DFT results

| compound | symmetry | functional | remark | longitudinal speed of sound in a polycrystal [km/s] | transverse speed of sound in a polycrystal [km/s] | elastic Debye temperature [K] |
|---|---|---|---|---|---|---|
| PbO | Fm-3m, no. 225 | AM05 | - | 3.752 | 1.973 | 251.5 |
| Y₂TeS | R3m, no. 160 | r2SCAN | - | 5.081 | 2.956 | 333.9 |
| Ba2IrPdO6 | Fm-3m | CHGNet 0.3.0 (machine-learned potential) | - | 4.090 | 1.494 | 206.5 |
| ScMnNi4 | F-43m | SevenNet-0 (machine-learned potential) | - | 5.560 | 2.570 | 366.8 |
| LiNbIrTl | F-43m | PET-OMAD-S (machine-learned potential) | - | 4.106 | 1.863 | 248.1 |
| cubic Cu₃N | - | PBEsol+D3(BJ) | - | 5.595 | 2.636 | 375.3 |
| LuCu₆O₈ | Fm-3m, no. 225 | SevenNet-l3i5 (machine-learned potential) | - | 5.706 | 2.454 | 348.9 |
| MnFe₃Pt₁₂ | Im-3m, no. 229 | MACE-MPA-0 (machine-learned potential) | not the ground state | 4.578 | 2.320 | 313.7 |